First-principles data

Task: estimate the r2SCAN+rVV10 result for Pt2Ni3Al5 (space group P4/mmm, no. 123).
Answer: density of electronic states g(E) within roughly 0.4 eV on either side of the Fermi level 0.387 states/eV per atom

Task: estimate the PBEsol result for niobium replacing rhodium in PdRhSe3 (space group R-3, no. 148) (sublattice concentration 1/6).
Answer: density of electronic states g(E) within roughly 0.4 eV on either side of the Fermi level 0.561 states/eV per atom

Q: What does r²SCAN give for a neutral scandium vacancy (site 1 of 2) in Sc3Hf2ZrN6 (space group C2/m, no. 12) (simulation box of 36 atoms)?
A: The density of electronic states g(E) within roughly 0.4 eV on either side of the Fermi level is 0.198 states/eV per atom.

Q: What does MVS give for gallium replacing tin in a sheet of ZrSnSe4 (with 16.7% gallium)?
A: The density of electronic states g(E) within roughly 0.4 eV on either side of the Fermi level is 0.323 states/eV per atom.